First-principles data

We ran r2SCAN molecular dynamics on the recoil ejection of Cl from the surface of monoclinic HfO2(-111), bare before 0.8 nm⁻² of HCl was added (Cl recoil perpendicular to and away from the surface, outermost site, 3 Cl–Hf surface bonds, cell area 1.31 nm², 0 K) (remark: not checked against measurements) and found that its est. post-escape outward K.E. of Cl (recoil energy 6.535 eV) is 0.47 eV and its est. post-escape outward K.E. of Cl (recoil energy 8.003 eV) is 1.91 eV.